When TaNb₃B₂C₂ [#8] is calculated with DFT-HSE06 (remark: doubtful: the cell and its end members may not have kept one structure), the enthalpy of mixing ΔH_mix from the Cm end members TaNb₃B₄ and TaNb₃C₄ is 395.2 meV/atom.